## AgAl₂LiSe₈Sn₂ [Imm2]
r²SCAN results
average volume per atom: 23.6 Å³ per atom

## C₄S₆ [P2₁/c], under 6 GPa pressure
PET-OMAD-S+D3(BJ) (machine-learned potential) results
average volume per atom: 13.9 Å³ per atom

## Al₅Cu₄Ni [P4/mmm]
r²SCAN results
average volume per atom: 12.6 Å³ per atom

## Ba₄BiNiO₈ [Cmmm], +4.5% uniaxial strain parallel to [001]
PBEsol results
average volume per atom: 16.0 Å³ per atom